According to PBE+U, CuCr2Se2O10 (C2/m) has a total magnetic moment per atom of 0.33 μ_B/atom.
According to DFT-PBEsol, Sr4WFe3O12 (P4/mmm) has a total magnetic moment per atom of 0.54 μ_B/atom.
At the DFT (LDA) level, TiNbCu4 (F-43m) shows a total magnetic moment per atom of 0.31 μ_B/atom.
At the PW91 level, Fe6CoPt (P4/mmm) (-0.8% biaxial strain in the (100) plane) shows a total magnetic moment per atom of 2.24 μ_B/atom.